Q: What does PBEsol on r²SCAN+rVV10 geometries give for a CaTiO<sub>3</sub>-based perovskite alloy with 6 Ba on the Ca sublattice and 6 Zr on the Ti sublattice per 8 formula units (one special quasirandom structure, stress-free, space group P1, pseudo-cubic axes ordered a ≤ b ≤ c) (remark: not checked against measurements)?
A: The avg. Ca Born effective charge (BEC, aa component) is 2.57 e, the mean calcium dynamical effective charge along the b axis is 2.64 e, the mean cc component of the Born effective charge tensor of Ca is 2.46 e, the avg. Ba Born effective charge (BEC, aa component) is 2.73 e, the mean barium dynamical effective charge along the b axis is 2.72 e and the mean cc component of the Born effective charge tensor of Ba is 2.74 e.